Calculations on an individual platinum atom adsorbed on the (111) surface of copper under an equibiaxial compressive strain of 1.5% with RPBE (remark: the same calculation in r2SCAN+rVV10 missed its lab check on metal adatoms) yield an adatom adsorption energy E_ads (gas-phase atom as zero, negative if bound) of -3.789 eV.
With rev-vdW-DF2, we obtain for a single Na adatom on graphene (remark: the same calculation in r2SCAN+rVV10 missed its lab check on metal adatoms) an adatom adsorption energy E_ads (gas-phase atom as zero, negative if bound) of -0.685 eV.
Calculations on Pb_1 on Rh(110) with RPBE (remark: the same calculation in r2SCAN+rVV10 missed its lab check on metal adatoms) yield an adatom adsorption energy E_ads (gas-phase atom as zero, negative if bound) of -4.175 eV.
Calculations on B on 1L 1T-ZrS2 (one adsorbed atom) with rev-vdW-DF2 (remark: not checked against measurements) yield an adatom adsorption energy E_ads (gas-phase atom as zero, negative if bound) of -4.018 eV.
With GGA-PBEsol, we obtain for an individual tungsten atom adsorbed on the (111) surface of iridium under an equibiaxial compressive strain of 1.5% (remark: the same calculation in r2SCAN+rVV10 missed its lab check on metal adatoms) an adatom adsorption energy E_ads (gas-phase atom as zero, negative if bound) of -7.165 eV.
Calculations on C_1 on Au(111) with RPBE (remark: not checked against measurements) yield an adatom adsorption energy E_ads (gas-phase atom as zero, negative if bound) of -4.135 eV.
With HSE06+D3(BJ)//r2SCAN+rVV10, we obtain for S_1 on clean AlN(10-10) (remark: not checked against measurements) an adatom adsorption energy E_ads (gas-phase atom as zero, negative if bound) of -3.721 eV.
Calculations on Pt adatom on monolayer MoS2, biaxial tensile strain ε = 1.5%, single-adatom limit with rev-vdW-DF2 (remark: the same calculation in r2SCAN+rVV10 missed its lab check on metal adatoms) yield an adatom adsorption energy E_ads (gas-phase atom as zero, negative if bound) of -3.188 eV.